DFT-PBEsol predicts that a tetragonal W2Mo(0 0 1) slab (I4/mmm, no. 139) (t_film = 14.2 Å) has a work function of 4.20 eV.